| crystal | symmetry | theory | calculated band gap [eV] |
|---|---|---|---|
| Ga2 In1 Se2 Te1 | Cm | HSE06+D3(BJ) | 1.26 |